Computed values

a-SiO2 slab carrying 1.4 free OH per nm² of surface, etch step (*O)SiF3 + HCl(g) → *OH + SiClF3(g) (HCl breaking the last Si-O back bond; once the site has reacted with 2 HF), Si center with bond distances of 1.56, 1.57 and 1.58 Å to F and 1.59 Å to O before reaction, 1.59 Å bond cleaved, 1.45 nm² simulation cell by HSE06-D3(BJ)//r²SCAN+rVV10 with a CCSD(T) cluster correction (remark: not checked against measurements; one patch of a glass that a learned potential made; one site of one small amorphous model; the surface is metastable, as it has a lower form) -> adsorption energy before reaction (negative if bound) -0.37 eV, reaction energy (from the separated reactants to the separated products) 0.69 eV, reaction energy (from the separated reactants to the adsorbed products, before desorption) 0.17 eV, desorption energy of the gaseous product 0.51 eV